[rev-vdW-DF2] TiSeTe (space group P-6m2, No. 187), +3% biaxial strain in the (0001) plane, other dimensions held: average nearest-neighbor distance ⟨dNN⟩ = 2.714 angstrom, d_min(Ti–first shell) = 2.642 angstrom, maximum first-shell Ti–neighbour separation r_max = 2.786 angstrom
[GGA-PBE] NaCl-type TmN, +3.6% shear strain between [001] and [110]: average nearest-neighbor distance ⟨dNN⟩ = 2.413 angstrom, d_min(N–first shell) = 2.413 angstrom, maximum first-shell N–neighbour separation r_max = 2.413 angstrom